First-principles data

B2NP (space group No. 156), under biaxial strain of +0.75% in the (0001) plane
functional: GFN1-xTB (tight binding)
calculated bandgap energy: 1.0 eV